Within r2SCAN+rVV10, Tl₂CS₃ (thallous thiocarbonate) (C2/c, monoclinic) is found to have a net magnetic moment μ of 0.0 μB/atom.
Cs₇Sc₁₅S₂₄ (P-31m, trigonal) was studied in r2SCAN+rVV10, where its net magnetic moment μ equals 0.0 μB/atom.
Within DFT-r2SCAN, ZnZr₂Ti₂N₃ (P6₃/mmc, hexagonal) (spin-paired calculation) is found to have a density ρ of 6.31 g cm⁻³, an atomisation energy per atom of 6.01 eV atom⁻¹ and an electronic density of states at the Fermi level N(EF) of 0.435 per eV per atom.
Within DFT-r2SCAN, Ti₂Au₂C (P-3m1, trigonal) is found to have a density ρ of 11.32 g cm⁻³, an atomisation energy per atom of 5.39 eV atom⁻¹ and an electronic density of states at the Fermi level N(EF) of 0.44 per eV per atom.
Mg8Hf3BiN2 (P-3m1) was studied in DFT-PBEsol, where its compression modulus equals 59 GPa.
TaNi2Pd (P21/m) (reaction: uptake_O2) was studied in the RPA on a reaction (on r2SCAN's orbitals, with some energies from r2SCAN) (remark: from its rivals), where its RPA energy released on O₂ uptake equals 7.66 eV per molecule.
MoB6O12 (R-3) was studied in DFT-HSE06, where its calculated energy band gap equals 4.1 eV.
Within r2SCAN+rVV10, the (010) surface of Bi2O(SeO3)(SeO4) (P-1) (remark: about 0.7 eV less on a face of like energy) is found to have a semilocal electron affinity χ = E_vac − EC of 4.14 eV and a semilocal ionization energy of 7.64 eV.
Within HSEsol, Ba₇Bi₈TeCl₄₀ (P2, monoclinic) (spin-paired calculation) is found to have an average volume per atom of 34 Å^3/atom.
Within r2SCAN+rVV10, NaTi₅O₄ (0001) (R3m, rhombohedral) is found to have an E_surf of 1.1 J m-2.
ordered AlSb₀.₅As₀.₅ (Pmm2, orthorhombic) was studied in r2SCAN+rVV10, where its modulus of elasticity in shear equals 37 GPa and its elastic modulus equals 94 GPa.
X1-lanthanum monosilicate was studied in DFT-r2SCAN, where its density ρ equals 5.46 g cm⁻³, its formation energy with respect to competing phases equals -35 meV atom⁻¹ and its atomisation energy per atom equals 6.95 eV atom⁻¹.
Fe₃Al₃Si₂ (10-1) (P-1, triclinic) was studied in DFT-r2SCAN (remark: on (10−1), N next to Al, H to Al and Fe), where its kinetic barrier to dissociation of surface-bound NH₃ with the r2SCAN meta-GGA equals 0.99 eV and its transition-state energy ETS for dissociative adsorption of NH₃ (r²SCAN) equals -0.33 eV.
ZnMn(BO₃)₂ (R-3, rhombohedral) was studied in r2SCAN+rVV10, where its average volume per atom equals 9 Å^3/atom.
A He interstitial defect in Sc₃IrO₆ (R-3, rhombohedral) was studied in DFT-r2SCAN, where its binding energy for single-He insertion equals -1.08 eV, its relaxation volume Ω_rel of an interstitial helium atom equals 2.5 Å³ and its change in the cell's net magnetic moment due to a single helium interstitial equals 0.00 μ_B.
Ta₇WGe₁₆ (311) (P222, orthorhombic) was studied in RPBE, where its RPBE-calculated hydrogen adsorption energy ΔE_H* equals -0.33 eV, its RPBE-calculated nitrogen adsorption energy ΔE_N* equals -0.22 eV and its DFT-RPBE ΔΔE_ads(H − N) equals -0.11 eV.